Relaxed structures from a DFT study of C on Si's site at the Si core of the Frank partial of vacancy type in SiC (P63mc)

They can include metastable forms and reference structures, such as a clean host or a free molecule. Learned potentials proposed many of the starting structures, and made any amorphous part.

The defect in the dipole's cell (C361Si359, charge +2), relaxed in r2SCAN:
720
Lattice="15.9459 -19.0004 0.0069 16.0182 19.0004 0.1043 0 0 12.3107" pbc="T T T"
C 17.708 -11.628 0.037
C 15.939 -9.076 0.035
C 14.212 -6.498 0.035
Si 5.336 2.978 0.03
C 5.355 4.904 0.043
Si 21.259 -10.871 0.061
C 21.255 -8.989 0.061
Si 19.476 -8.427 0.055
Si 24.799 -8.032 0.069
C 19.491 -6.543 0.07
Si 15.998 -5.933 0.058
Si 21.245 -5.86 0.076
Si 26.5 -5.226 0.08
C 16.055 -4.063 0.085
C 21.268 -3.996 0.094
Si 12.587 -3.358 0.067
Si 17.818 -3.437 0.098
Si 23.006 -3.313 0.074
C 26.443 -3.263 0.088
C 17.904 -1.565 0.136
C 12.741 -1.53 0.139
Si 16.166 -0.938 0.134
C 8.964 2.836 0.112
C 14.29 3.405 0.135
C 19.489 3.422 0.146
Si 10.734 3.741 0.127
Si 21.244 3.99 0.144
Si 16.033 4.058 0.134
C 10.678 5.595 0.105
Si 7.106 5.756 0.078
C 16.005 5.932 0.113
C 21.269 5.851 0.106
Si 12.455 6.376 0.108
Si 17.768 6.575 0.11
C 7.123 7.656 0.072
C 12.464 8.254 0.092
C 17.765 8.469 0.091
Si 10.658 8.688 0.086
Si 15.989 9.083 0.09
C 10.661 10.569 0.071
C 23.295 -1.41 0.207
Si 11.045 -0.901 0.166
Si 21.436 -0.908 0.191
C 11.058 0.894 0.201
C 16.137 0.927 0.162
Si 14.404 1.546 0.16
Si 19.553 1.551 0.209
C 21.292 0.919 0.3
Si 9.255 1 0.272
C 8.04 -3.356 1.34
Si 7.996 -5.256 1.432
C 25.114 0.226 1.365
C 16.75 -16.744 1.523
C 13.205 -14.059 1.521
Si 15.004 -13.494 1.54
C 9.725 -11.112 1.52
Si 13.276 -10.833 1.543
C 7.947 -8.396 1.494
Si 11.521 -8.165 1.53
C 11.54 -6.284 1.535
C 6.18 -5.669 1.482
C 2.632 -2.886 1.476
Si 4.459 -2.294 1.464
C 24.25 -1.182 1.514
C 4.408 -0.327 1.516
Si 0.741 0.333 1.495
Si 27.113 0.451 1.502
Si 2.614 2.905 1.539
C 18.594 -14.183 1.563
Si 20.376 -13.485 1.586
C 15.031 -11.576 1.557
C 20.392 -11.571 1.595
Si 18.596 -10.982 1.581
C 18.6 -9.089 1.589
C 13.27 -8.941 1.552
C 23.926 -8.744 1.607
Si 16.832 -8.455 1.579
Si 22.122 -8.296 1.603
C 16.857 -6.568 1.595
C 22.126 -6.43 1.612
Si 18.622 -5.934 1.609
Si 13.36 -5.847 1.573
Si 23.871 -5.701 1.604
C 18.665 -4.063 1.632
C 13.428 -3.997 1.606
C 23.851 -3.886 1.599
Si 15.212 -3.425 1.627
Si 20.413 -3.401 1.637
Si 9.861 -3.056 1.556
C 29.098 -2.926 1.58
Si 25.372 -2.82 1.586
C 30.866 -0.304 1.58
Si 6.138 0.412 1.579
C 6.288 2.356 1.567
C 27.309 2.466 1.581
Si 29.143 2.998 1.603
Si 8.025 3.312 1.639
Si 23.867 3.78 1.587
C 8.016 5.21 1.625
C 23.924 5.631 1.593
C 13.364 5.838 1.65
Si 25.742 5.987 1.61
Si 9.773 6.098 1.639
Si 15.122 6.54 1.649
Si 20.411 6.51 1.642
C 9.794 7.979 1.626
Si 7.981 8.381 1.611
C 15.118 8.427 1.632
C 20.415 8.394 1.622
Si 23.991 8.712 1.607
Si 13.325 8.948 1.628
Si 18.654 9.082 1.626
C 13.314 10.85 1.611
C 18.644 10.986 1.611
Si 11.506 11.315 1.605
Si 22.207 11.412 1.604
Si 16.859 11.639 1.609
C 11.488 13.236 1.594
C 16.846 13.564 1.595
Si 13.213 14.099 1.59
Si 18.643 14.181 1.592
Si 14.957 16.757 1.58
C 15.313 -1.56 1.669
C 20.513 -1.543 1.677
C 10.021 -1.219 1.722
Si 13.593 -0.927 1.678
Si 18.758 -0.934 1.679
C 13.58 0.917 1.703
C 18.706 0.928 1.733
Si 11.845 1.494 1.727
Si 16.97 1.563 1.703
C 11.671 3.307 1.673
C 16.893 3.439 1.676
C 22.08 3.364 1.69
Si 13.411 3.988 1.67
Si 18.64 4.057 1.679
C 18.635 5.934 1.653
C 8.822 -0.167 1.853
Si 22.167 1.523 1.879
C 7.454 -0.676 2.168
Si 7.222 -2.54 2.823
Si 24.434 1.21 2.829
C 14.013 -16.697 3.037
Si 8.856 -7.87 3.03
C 8.855 -5.973 2.994
Si 5.328 -4.942 3.019
C 5.371 -2.967 2.989
C 23.279 -1.396 2.957
C 1.673 -0.313 3.036
Si 15.837 -16.09 3.059
C 15.893 -14.169 3.079
Si 17.686 -13.54 3.1
Si 12.362 -13.311 3.061
C 17.708 -11.628 3.114
C 12.376 -11.396 3.078
Si 15.931 -10.968 3.101
Si 21.259 -10.871 3.138
Si 10.632 -10.584 3.061
C 15.939 -9.076 3.111
C 21.255 -8.989 3.138
C 10.605 -8.692 3.064
Si 14.183 -8.375 3.097
Si 19.476 -8.427 3.132
Si 24.799 -8.031 3.146
C 14.212 -6.498 3.112
C 19.491 -6.542 3.146
C 24.798 -6.161 3.141
Si 15.997 -5.934 3.135
Si 10.686 -5.6 3.07
Si 26.498 -5.222 3.12
C 10.747 -3.735 3.099
Si 12.587 -3.358 3.145
Si 23.008 -3.302 3.12
C 26.438 -3.256 3.095
Si 28.138 -2.318 3.109
C 28.043 -0.283 3.065
Si 3.478 0.337 3.057
Si 29.929 0.354 3.109
C 3.543 2.264 3.079
Si 5.336 2.978 3.108
C 24.682 3.048 3.092
Si 26.515 3.299 3.127
C 5.355 4.904 3.121
C 26.585 5.227 3.147
Si 23.068 6.321 3.14
C 7.123 7.656 3.149
C 23.073 8.198 3.144
C 10.661 10.569 3.144
C 21.307 10.851 3.146
Si 14.173 11.56 3.146
Si 19.543 11.593 3.147
C 14.146 13.501 3.13
C 19.541 13.522 3.133
Si 15.927 14.192 3.131
C 15.898 16.123 3.12
Si 17.716 16.756 3.123
Si 21.246 -5.858 3.152
C 16.054 -4.063 3.162
C 21.27 -3.992 3.166
Si 17.818 -3.437 3.175
C 17.902 -1.565 3.21
C 12.741 -1.53 3.217
Si 11.045 -0.901 3.244
Si 16.165 -0.938 3.211
Si 21.424 -0.907 3.183
C 16.137 0.928 3.239
Si 14.404 1.546 3.238
C 8.963 2.836 3.189
C 14.29 3.406 3.212
C 19.487 3.422 3.224
Si 10.733 3.741 3.205
Si 21.242 3.993 3.222
Si 16.033 4.058 3.212
C 10.678 5.595 3.183
Si 7.106 5.756 3.155
C 16.005 5.932 3.191
C 21.268 5.853 3.184
Si 12.455 6.376 3.185
Si 17.767 6.575 3.188
C 12.463 8.254 3.17
C 17.765 8.47 3.168
Si 10.658 8.688 3.162
Si 21.32 8.955 3.157
Si 15.989 9.083 3.167
C 15.973 10.988 3.151
C 11.057 0.894 3.279
Si 9.255 1 3.349
Si 19.546 1.551 3.284
C 21.28 0.914 3.371
C 8.04 -3.355 4.418
C 25.263 0.464 4.434
Si 7.996 -5.256 4.51
Si 4.459 -2.294 4.541
C 16.75 -16.744 4.6
C 18.594 -14.182 4.64
C 13.219 -14.041 4.599
Si 15.012 -13.484 4.618
C 15.035 -11.57 4.635
C 9.725 -11.109 4.597
Si 13.279 -10.83 4.62
C 13.27 -8.939 4.629
C 7.947 -8.395 4.571
Si 11.522 -8.164 4.608
C 11.54 -6.283 4.612
C 6.18 -5.668 4.56
Si 9.861 -3.056 4.633
C 2.631 -2.886 4.553
Si 24.254 -1.096 4.575
C 4.408 -0.327 4.593
Si 0.741 0.334 4.572
Si 27.175 0.531 4.577
C 6.288 2.356 4.645
Si 2.615 2.905 4.616
Si 20.376 -13.484 4.663
C 20.392 -11.571 4.672
Si 18.597 -10.982 4.658
C 18.6 -9.089 4.666
C 23.925 -8.743 4.684
Si 16.832 -8.455 4.656
Si 22.121 -8.297 4.681
C 16.857 -6.568 4.672
C 22.123 -6.432 4.689
Si 18.622 -5.933 4.686
Si 13.36 -5.847 4.65
Si 23.866 -5.697 4.679
C 18.667 -4.061 4.708
C 13.428 -3.997 4.684
C 23.846 -3.875 4.672
Si 15.213 -3.425 4.704
Si 20.419 -3.4 4.71
Si 25.497 -2.96 4.68
C 29.097 -2.93 4.653
C 15.314 -1.56 4.746
C 20.543 -1.541 4.731
Si 18.771 -0.936 4.745
C 30.866 -0.304 4.656
Si 6.137 0.412 4.658
C 27.352 2.515 4.66
Si 29.165 3.026 4.682
Si 8.025 3.312 4.717
Si 23.869 3.783 4.653
Si 13.411 3.988 4.748
C 8.016 5.21 4.702
C 23.925 5.634 4.667
C 13.364 5.838 4.728
C 18.635 5.935 4.73
Si 25.743 5.991 4.686
Si 9.773 6.099 4.717
Si 15.122 6.54 4.727
Si 20.411 6.511 4.72
C 9.794 7.98 4.703
Si 7.981 8.381 4.689
C 15.118 8.427 4.709
C 20.415 8.395 4.7
Si 23.991 8.713 4.684
Si 13.325 8.949 4.705
Si 18.654 9.083 4.703
C 13.313 10.851 4.687
C 18.644 10.986 4.689
Si 11.504 11.317 4.675
Si 22.207 11.412 4.682
Si 16.859 11.639 4.687
C 11.483 13.244 4.655
C 16.845 13.564 4.673
Si 13.212 14.097 4.663
Si 18.643 14.181 4.67
Si 14.957 16.757 4.655
C 10.021 -1.219 4.801
Si 13.593 -0.927 4.756
C 13.58 0.917 4.78
C 18.706 0.927 4.81
Si 11.845 1.494 4.805
Si 16.97 1.561 4.781
C 11.671 3.307 4.75
C 16.893 3.439 4.754
C 22.082 3.359 4.764
Si 18.64 4.058 4.757
C 8.822 -0.167 4.933
Si 22.168 1.515 4.948
C 7.453 -0.675 5.248
Si 7.222 -2.54 5.901
Si 24.475 1.272 5.914
C 14.021 -16.69 6.115
Si 15.841 -16.087 6.138
Si 12.369 -13.301 6.139
Si 10.633 -10.581 6.139
C 10.606 -8.69 6.141
Si 8.856 -7.87 6.108
C 8.855 -5.972 6.072
Si 10.686 -5.6 6.147
Si 5.328 -4.942 6.097
C 5.37 -2.967 6.067
C 1.673 -0.313 6.113
C 28.049 -0.269 6.141
Si 3.478 0.337 6.135
C 15.896 -14.166 6.157
Si 17.688 -13.538 6.178
C 17.71 -11.627 6.192
C 12.379 -11.389 6.156
Si 15.934 -10.965 6.179
Si 21.259 -10.871 6.216
C 15.939 -9.074 6.189
C 21.255 -8.989 6.216
Si 14.184 -8.373 6.175
Si 19.475 -8.427 6.21
Si 24.798 -8.031 6.223
C 14.213 -6.497 6.189
C 19.489 -6.543 6.224
C 24.799 -6.16 6.218
Si 15.998 -5.933 6.212
Si 21.242 -5.86 6.23
Si 26.519 -5.257 6.215
C 16.056 -4.063 6.24
C 21.264 -3.996 6.246
C 10.748 -3.735 6.177
Si 12.588 -3.358 6.223
Si 22.997 -3.307 6.211
C 26.494 -3.332 6.212
Si 28.153 -2.329 6.192
C 23.168 -1.412 6.165
Si 29.935 0.358 6.188
C 3.543 2.264 6.157
Si 5.336 2.979 6.185
C 24.688 3.089 6.179
Si 26.531 3.321 6.205
C 5.355 4.905 6.198
C 26.591 5.242 6.225
Si 7.106 5.756 6.233
Si 23.069 6.321 6.218
C 7.123 7.656 6.227
C 23.073 8.198 6.222
C 12.464 8.254 6.247
C 17.765 8.47 6.246
Si 10.659 8.689 6.239
Si 21.321 8.955 6.234
Si 15.989 9.083 6.245
C 10.662 10.571 6.22
C 21.307 10.851 6.223
C 15.973 10.988 6.228
Si 14.172 11.558 6.223
Si 19.543 11.593 6.225
C 14.144 13.5 6.207
C 19.54 13.522 6.211
Si 15.926 14.191 6.208
C 15.896 16.123 6.197
Si 17.715 16.756 6.2
Si 17.82 -3.437 6.251
C 17.911 -1.565 6.283
C 12.743 -1.53 6.295
Si 11.046 -0.901 6.322
Si 16.171 -0.938 6.286
Si 21.377 -0.909 6.294
C 16.137 0.927 6.316
Si 14.404 1.546 6.315
C 8.964 2.836 6.267
C 14.29 3.405 6.29
C 19.488 3.424 6.301
Si 10.734 3.741 6.283
Si 21.244 3.991 6.298
Si 16.032 4.058 6.289
C 10.678 5.596 6.261
C 16.005 5.932 6.268
C 21.269 5.852 6.261
Si 12.455 6.376 6.263
Si 17.768 6.575 6.265
C 11.058 0.894 6.357
C 21.279 0.918 6.448
Si 9.255 1 6.428
Si 19.545 1.554 6.361
C 8.04 -3.355 7.495
C 25.258 0.465 7.509
C 7.947 -8.396 7.649
C 6.18 -5.669 7.638
Si 7.996 -5.256 7.588
C 2.63 -2.886 7.631
Si 4.459 -2.294 7.619
C 16.752 -16.743 7.678
C 18.596 -14.182 7.719
C 13.221 -14.038 7.677
Si 15.014 -13.482 7.696
Si 20.377 -13.484 7.741
C 15.036 -11.568 7.713
C 20.392 -11.571 7.75
C 9.727 -11.106 7.675
Si 18.597 -10.982 7.736
Si 13.28 -10.827 7.699
C 18.6 -9.089 7.744
C 13.271 -8.937 7.708
Si 16.832 -8.454 7.734
Si 11.522 -8.164 7.686
C 11.541 -6.282 7.69
Si 13.361 -5.847 7.728
Si 9.861 -3.056 7.711
C 29.106 -2.93 7.736
Si 24.237 -1.096 7.695
C 4.408 -0.327 7.671
C 30.87 -0.302 7.735
Si 0.742 0.335 7.65
Si 6.138 0.411 7.729
Si 27.176 0.533 7.653
C 6.288 2.356 7.723
C 27.353 2.52 7.737
Si 2.616 2.906 7.694
Si 23.87 3.795 7.739
C 23.926 5.642 7.749
C 11.495 13.219 7.749
Si 13.215 14.092 7.745
Si 18.642 14.181 7.748
Si 14.961 16.758 7.735
C 23.926 -8.743 7.762
Si 22.12 -8.298 7.758
C 16.856 -6.568 7.751
C 22.123 -6.433 7.767
Si 18.621 -5.934 7.765
Si 23.867 -5.7 7.759
C 18.664 -4.063 7.787
C 13.43 -3.996 7.762
C 23.846 -3.879 7.755
Si 15.215 -3.425 7.782
Si 20.413 -3.401 7.792
Si 25.499 -2.969 7.752
C 15.321 -1.56 7.825
C 20.516 -1.542 7.832
Si 13.598 -0.928 7.834
Si 18.759 -0.935 7.834
Si 29.168 3.029 7.759
Si 8.025 3.312 7.794
C 11.672 3.307 7.828
C 16.893 3.439 7.831
C 22.085 3.36 7.842
Si 13.411 3.987 7.826
Si 18.64 4.059 7.834
C 8.016 5.21 7.78
C 13.365 5.837 7.805
C 18.636 5.935 7.808
Si 25.745 5.997 7.765
Si 9.773 6.1 7.795
Si 15.123 6.538 7.804
Si 20.412 6.51 7.798
C 9.795 7.981 7.781
Si 7.981 8.382 7.766
C 15.12 8.425 7.787
C 20.415 8.394 7.778
Si 23.991 8.712 7.763
Si 13.327 8.945 7.783
Si 18.654 9.082 7.781
C 13.318 10.845 7.766
C 18.644 10.986 7.766
Si 11.51 11.305 7.76
Si 22.207 11.412 7.76
Si 16.858 11.639 7.765
C 16.844 13.564 7.751
C 10.021 -1.219 7.878
C 13.582 0.917 7.858
C 18.703 0.929 7.887
Si 11.846 1.493 7.883
Si 16.969 1.563 7.858
C 8.822 -0.168 8.011
Si 22.167 1.516 8.027
C 7.453 -0.675 8.327
Si 7.222 -2.54 8.979
Si 24.476 1.27 8.999
C 8.855 -5.973 9.149
C 5.37 -2.967 9.145
C 14.02 -16.69 9.193
Si 15.841 -16.087 9.216
C 15.896 -14.166 9.235
Si 12.369 -13.301 9.216
C 12.379 -11.39 9.233
Si 10.633 -10.582 9.218
C 10.606 -8.691 9.22
Si 8.856 -7.87 9.186
Si 10.686 -5.6 9.225
Si 5.328 -4.942 9.174
C 1.673 -0.313 9.192
C 28.05 -0.27 9.217
Si 3.478 0.338 9.213
C 3.543 2.264 9.235
Si 17.688 -13.538 9.256
C 17.71 -11.627 9.27
Si 15.934 -10.965 9.257
Si 21.259 -10.871 9.294
C 15.939 -9.074 9.268
C 21.255 -8.99 9.294
Si 14.184 -8.374 9.254
Si 19.475 -8.427 9.288
Si 24.798 -8.032 9.301
C 14.213 -6.497 9.268
C 19.489 -6.543 9.302
C 24.8 -6.162 9.298
Si 15.998 -5.933 9.291
Si 21.242 -5.861 9.308
Si 26.52 -5.259 9.295
C 16.057 -4.063 9.319
C 21.264 -3.997 9.324
C 10.748 -3.735 9.254
Si 12.588 -3.358 9.3
Si 17.821 -3.437 9.332
Si 22.997 -3.308 9.296
C 26.495 -3.334 9.286
Si 28.153 -2.33 9.27
C 23.169 -1.411 9.296
Si 29.935 0.358 9.265
C 8.964 2.836 9.345
Si 5.336 2.978 9.263
C 24.689 3.087 9.26
Si 26.531 3.32 9.283
C 5.355 4.904 9.277
C 26.591 5.241 9.302
C 10.678 5.596 9.338
Si 7.106 5.756 9.311
C 16.005 5.931 9.347
C 21.27 5.851 9.339
Si 23.07 6.319 9.301
Si 12.456 6.376 9.341
Si 17.768 6.575 9.343
C 7.123 7.656 9.305
C 23.074 8.196 9.302
C 12.464 8.254 9.325
C 17.766 8.469 9.324
Si 10.659 8.689 9.319
Si 21.321 8.954 9.313
Si 15.989 9.083 9.323
C 10.662 10.571 9.304
C 21.307 10.85 9.301
C 15.973 10.988 9.307
Si 14.172 11.558 9.302
Si 19.543 11.592 9.302
C 14.144 13.5 9.289
C 19.54 13.522 9.288
Si 15.926 14.191 9.288
C 15.897 16.123 9.277
Si 17.715 16.756 9.279
C 17.915 -1.564 9.375
C 12.743 -1.53 9.371
Si 11.046 -0.901 9.399
Si 16.173 -0.938 9.371
Si 21.378 -0.908 9.383
C 11.058 0.894 9.434
C 16.139 0.927 9.396
Si 14.405 1.545 9.394
Si 19.543 1.554 9.438
C 14.291 3.405 9.368
C 19.487 3.424 9.378
Si 10.734 3.741 9.36
Si 21.244 3.99 9.376
Si 16.033 4.057 9.367
C 21.273 0.918 9.523
Si 9.256 1.001 9.505
C 8.04 -3.356 10.573
C 25.268 0.46 10.583
C 7.947 -8.396 10.727
C 6.18 -5.669 10.715
Si 7.996 -5.256 10.665
C 2.631 -2.886 10.709
Si 4.459 -2.294 10.697
C 4.408 -0.327 10.748
Si 0.74 0.334 10.729
Si 27.175 0.531 10.73
C 16.75 -16.744 10.757
C 18.594 -14.182 10.797
C 13.219 -14.041 10.754
Si 15.012 -13.484 10.774
Si 20.377 -13.484 10.819
C 15.035 -11.57 10.791
C 20.392 -11.571 10.828
C 9.725 -11.111 10.753
Si 18.597 -10.982 10.814
Si 13.278 -10.831 10.778
C 18.6 -9.09 10.822
C 13.27 -8.94 10.786
C 23.925 -8.744 10.84
Si 16.832 -8.455 10.813
Si 22.12 -8.298 10.836
Si 11.522 -8.164 10.764
C 16.857 -6.567 10.829
C 22.123 -6.433 10.845
C 11.541 -6.283 10.768
Si 18.623 -5.933 10.843
Si 13.36 -5.847 10.806
Si 23.866 -5.701 10.837
C 13.429 -3.997 10.839
C 23.845 -3.879 10.835
Si 9.862 -3.056 10.788
Si 25.498 -2.966 10.821
C 29.097 -2.93 10.819
Si 24.259 -1.101 10.814
C 30.865 -0.304 10.814
Si 6.139 0.411 10.809
C 6.288 2.356 10.8
C 27.352 2.515 10.814
Si 2.615 2.905 10.773
Si 29.165 3.027 10.836
Si 23.869 3.774 10.825
C 23.926 5.627 10.832
Si 25.743 5.989 10.844
Si 7.981 8.381 10.844
Si 23.991 8.712 10.841
C 13.313 10.85 10.844
C 18.644 10.986 10.844
Si 11.505 11.315 10.846
Si 22.207 11.412 10.837
Si 16.859 11.639 10.843
C 11.484 13.242 10.843
C 16.845 13.564 10.829
Si 13.212 14.097 10.826
Si 18.643 14.181 10.826
Si 14.957 16.757 10.816
C 18.669 -4.06 10.867
Si 15.213 -3.425 10.86
Si 20.421 -3.401 10.874
C 15.315 -1.56 10.902
C 20.556 -1.541 10.937
Si 13.594 -0.928 10.911
Si 18.779 -0.936 10.925
C 13.581 0.917 10.936
Si 16.973 1.561 10.939
Si 8.025 3.312 10.872
C 11.672 3.307 10.906
C 16.894 3.438 10.91
C 22.082 3.355 10.92
Si 13.411 3.987 10.903
Si 18.641 4.058 10.913
C 8.016 5.21 10.858
C 13.364 5.838 10.883
C 18.636 5.935 10.886
Si 9.773 6.099 10.872
Si 15.122 6.54 10.882
Si 20.411 6.51 10.875
C 9.794 7.979 10.859
C 15.118 8.427 10.865
C 20.415 8.394 10.855
Si 13.325 8.948 10.861
Si 18.654 9.082 10.859
C 10.021 -1.22 10.955
C 18.71 0.927 10.969
Si 11.846 1.494 10.96
C 8.823 -0.168 11.087
Si 22.164 1.509 11.097
C 7.455 -0.676 11.402
Si 7.223 -2.54 12.056
Si 24.441 1.202 12.081
C 8.855 -5.973 12.227
C 5.371 -2.967 12.222
C 14.013 -16.696 12.271
Si 15.837 -16.09 12.295
C 15.893 -14.169 12.313
Si 17.686 -13.54 12.334
Si 12.361 -13.313 12.294
C 12.375 -11.398 12.311
Si 15.932 -10.968 12.335
Si 10.631 -10.584 12.295
C 10.605 -8.693 12.297
Si 14.183 -8.375 12.331
Si 8.856 -7.87 12.263
Si 10.686 -5.6 12.303
Si 5.329 -4.942 12.252
C 10.747 -3.735 12.332
C 1.673 -0.313 12.269
C 28.039 -0.28 12.296
Si 3.478 0.337 12.291
Si 29.927 0.355 12.346
C 3.543 2.264 12.313
C 24.798 -6.161 12.376
Si 28.139 -2.319 12.351
C 24.676 3.034 12.352
Si 26.515 3.294 12.361
C 26.582 5.223 12.381
Si 23.069 6.319 12.376
C 23.073 8.196 12.378
Si 21.321 8.954 12.39
C 21.307 10.85 12.379
C 15.973 10.988 12.384
Si 14.173 11.56 12.38
Si 19.543 11.592 12.38
C 14.146 13.501 12.366
C 19.541 13.522 12.366
Si 15.927 14.192 12.365
C 15.898 16.123 12.354
Si 17.716 16.756 12.357
